rhombohedral NiAuF6 (space group R-3, No. 148); GGA-PBEsol; near-Fermi-level density of states (DOS, window half-width ≈ 0.4 eV) 0.523 states/eV per atom; spin polarisation in the vicinity of the Fermi level -60.07 %; maximum local spin moment 1.349 Bohr magnetons
tetragonal NbK3O8 (space group I-42m, No. 121); PBEsol+DMFT; maximum PM-phase persistent d-shell moment 0.051 Bohr magnetons; maximum instantaneous local moment of a d shell 1.304 Bohr magnetons
rhombohedral carbon dioxide (CO2) (space group R-3c, No. 167), pressurized to 3 GPa; HSE06+D3; calculated smallest direct gap 8.749 eV
tetragonal Sr2TeSe2 (space group I4/mmm, No. 139), pressurized to 3 GPa; GGA-PBEsol; average electron effective mass 0.30 m_e